HoFeO3 (space group Pnma) was studied in r2SCAN+U, where its shear modulus μ equals 93 GPa and its elastic modulus (E) equals 240 GPa.
Within r²SCAN, GeO₅Sr₃ (space group I4cm) is found to have a shear modulus μ of 51 GPa and an elastic modulus (E) of 127 GPa.